Calculated properties

| Formula | Space group | System | Method | Remark | Result |
|---|---|---|---|---|---|
| LiGaPb2O6 | P-31m | (10-10) surface, 14.0 Å film | HSEsol | - | computed electronic band gap 1.27 eV |
| Ga4As3Sb | #8 | - | DFT (LDA) | - | computed occupied-unoccupied gap 0.000 eV |
| Cs4In2SeCl9 | #8 | small pair separation | SCAN0 | - | computed width of the largest electronic gap close to EF 3.475 eV; computed occupied-unoccupied gap 3.475 eV |
| HfZr4Se7Te3 | #156 | - | optB88-vdW | doubtful: the average over energy may be far from the value at the Fermi level itself, and can even change the other way | density of states within about 0.4 eV of the Fermi energy 0.246 states/eV per atom |